{"formula": "low-density non-crystalline InGaZnO4 (mass density 5.24 g/cm³)", "case": "Zn atom (bonded to 4 O; 3.60 Å from the defect) at interstitial H (charge +1; as a hydroxyl; nearest metals Zn at 2.4 Å, In at 2.5 Å, In at 2.7 Å, In at 2.7 Å and Zn at 3.6 Å)", "xc": "HSE06 on r2SCAN geometries", "remark": "such values missed their lab check; a learned potential made the glass", "⁶⁷Zn NMR quadrupolar coupling parameter C_Q [MHz]": -23.1}